DFT results

SnMoNi6 (space group Pmm2, #25), 1:1 superlattice by PET-OMat-S (machine-learned potential) => Debye characteristic temperature from elastic data 390.0 K
ordered In0.75Ga0.25Te0.5Se0.5 (space group P3m1, #156) by rev-vdW-DF2 => atomic volume 31.8 Å^3/atom